Calculated properties

We ran DFT-HSE06 on Hf on Si's site in beta-Si3N4 (space group P63/m) (charge -1, spin 1/2, about Cs symmetry, nucleus: N with 3 Si at 1.72 to 1.76 Å, 3.19 Å from the atom with the most spin) and found that its isotropic ¹⁴N hyperfine coupling a is 34.1 MHz, its axial ¹⁴N hyperfine coupling b (A∥ = a + 2b) is 1.80 MHz, its quadrupole coupling eQVzz/h of ¹⁴N is -2.06 MHz, its field-gradient asymmetry η is 0.24, its net spin on the atom (in its Voronoi cell) is 0.064 electrons and its net s spin on the atom (in its PAW sphere) is 0.010 electrons. We ran r²SCAN on HSE06 geometries on interstitial C in wurtzite AlN (space group P63mc) (charge 0, spin 1, about Cs symmetry, nucleus: N with 4 Al at 1.86 to 1.90 Å, 2.98 Å from the atom with the most spin, mean of 2 alike) (remark: the ground state is unsure; in a test radical the isotropic part was over 25% off the all-electron value) and found that its isotropic ¹⁴N hyperfine coupling a is 5.14 MHz and its axial ¹⁴N hyperfine coupling b (A∥ = a + 2b) is 0.84 MHz. We ran DFT-HSE06 on the N-B pair (Nᵢ–B_Ga) in α-gallium mononitride (charge +2, spin 1/2, about Cs symmetry, nucleus: N with 2 N at 1.39 Å and 1 B at 1.45 Å, part of the defect and with the most spin) and found that its isotropic ¹⁴N hyperfine coupling a is 37.9 MHz, its axial ¹⁴N hyperfine coupling b (A∥ = a + 2b) is 33.5 MHz, its quadrupole coupling eQVzz/h of ¹⁴N is 4.02 MHz, its field-gradient asymmetry η is 0.17, its net spin on the atom (in its Voronoi cell) is 0.536 electrons and its net s spin on the atom (in its PAW sphere) is 0.021 electrons.